Calculations on Ba on Hf's site next to Zr on Hf's site in monoclinic HfO2 (P21/c) (charge -1, spin 1/2, about C1 symmetry, nucleus: Hf with 7 O at 2.04 to 2.21 Å, 2.16 Å from the atom with the most spin) with DFT-HSE06 (remark: this charge is never the stable one; the isotropic part lacks core polarization) yield a ¹⁷⁷Hf principal hyperfine coupling constant (smallest in magnitude) of -8.82 MHz, a principal component of A(¹⁷⁷Hf) with the second-largest magnitude of -9.15 MHz and a ¹⁷⁷Hf principal hyperfine coupling constant (largest in magnitude) of -10.5 MHz.